Pb5SnZnSe7 in R3m (+2% uniaxial strain along [0001]) was studied in r²SCAN, where its theoretical minimum direct band gap equals 0.858 eV.